DFT results

GaP(100)/MnSe(100) stack; r2SCAN+rVV10; work of separation W_sep 1.10 J/m2; minimum interfacial distance 2.62 Å; interface dipole barrier 0.42 eV